DFT results

| Formula | Symmetry | Theory | Remark | Specific surface energy [J/m²] |
|---|---|---|---|---|
| monoclinic MnAgF₄(011) surface | P2₁/c, #14 | r2SCAN+U | - | 0.50 |
| CuAu-I-type platinum manganese(110) surface | - | r2SCAN | - | 2.09 |
| cristobalite-like germanium diselenide(101) surface | I4̄2d, #122 | r2SCAN+rVV10 | - | 0.55 |
| cubic Zn₂Ti₃N(110) surface | P4₁32, #213 | r2SCAN | - | 2.10 |
| orthorhombic CuLa₃O(023) surface | Cmcm, #63 | r2SCAN | perhaps lowered by a distortion | 0.80 |
| monoclinic Bi₃SbTe₆(100) surface | Cm, #8 | r2SCAN+D4 | - | 0.13 |
| triclinic RuCaO₄(1̄11) surface | P1̄, #2 | r2SCAN | - | 0.57 |
| triclinic Na₆MgZr₃Si₂O₂₄P₄(1̄11) surface | P1, #1 | r2SCAN+rVV10 | - | 0.88 |